DFT results

We ran r²SCAN on CoN (cobalt nitride) (F4̄3m) (-2.4% uniaxial strain along [111]) and found that its computed VBM–CBM gap is 0.00 eV.